Simulation summary

Within r2SCAN+rVV10, the etch step *AlCl + *O + HF(g) + H2O(g) → *AlCl-F + *O-H + H2O(g) (HF splitting its H-F bond over AlCl and O, with H2O as the proton's relay) on chlorinated α-Al2O3(0001) surface with 5.1 terminal Cl/nm² and 5.1 bridging OH/nm² (in-plane cell area of 1.37 nm²) is found to have an equilibrium length of the product's new Al-F bond of 1.76 Å and an equilibrium length of the product's new O-H bond of 0.97 Å. Within r2SCAN+rVV10, the etch step *Al + *NH2 + HF(g) + H2O(g) → *Al-F + H2O(g) + NH3(g) (HF turning NH2 into NH3, with H2O as the proton's relay) on AlN(0001), with NH2 on three in four of the top Al atoms and NH3 on the rest (1.00 nm² cell) (remark: the polar slab has an unscreened field) is found to have an equilibrium length of the product's new Al-F bond of 1.72 Å.